- Li2CrF6 (space group P4_2/mnm), temperature: 300: Boltzmann equation in PET-OMat, on a structure that the potential relaxed and DFT didn't average phonon linewidth-to-frequency ratio at room temperature from the Boltzmann transport equation with a machine-learned interatomic potential 12.93 %
- NiGeO3 (space group C2/c), temperature: 300: Boltzmann equation in PET-OMat, on a structure that the potential relaxed and DFT didn't average phonon linewidth-to-frequency ratio at room temperature from the Boltzmann transport equation with a machine-learned interatomic potential 1.42 %, wave-like tunneling fraction of κL at room temperature from the Boltzmann transport equation with a machine learning potential 3.83 %, MLIP-BTE ratio of four-phonon to total scattering for heat-conducting modes at room temperature 4.2 %, κ-weighted median phonon MFP (MLIP, BTE, 300 K) 56.7 nm
- Sr2BiBr (space group R-3m), temperature: 300: Boltzmann equation in PET-MAD, on a structure that the potential relaxed and DFT didn't average phonon linewidth-to-frequency ratio at room temperature from the Boltzmann transport equation with a machine-learned interatomic potential 10.44 %
- Cs2HgSnTe4 (space group Fddd), temperature: 300: Boltzmann equation in PET-MAD, on a structure that the potential relaxed and DFT didn't average phonon linewidth-to-frequency ratio at room temperature from the Boltzmann transport equation with a machine-learned interatomic potential 9.30 %